Calculated properties

| Compound | Case | Method | Remark | Log10 of the rate of crossing the barrier through the sheet in s⁻¹ (per opening, from the gas at 1 bar, 25 °C) | Log10 of the rate of crossing the barrier through the sheet in s⁻¹ (per opening, from the gas at 1 bar, 400 °C) |
|---|---|---|---|---|---|
| single NO molecule on a suspended h-BN monolayer with a two-ring decavacancy whose 8 edge atoms are each saturated by a single H | the relaxed defect's two sides differ, and one is called the upper | transition-state theory on rev-vdW-DF2 on r2SCAN+rVV10 geometries | not checked against measurements; rough, by a factor of ten or more; no tunnelling | 4.8 | 5.6 |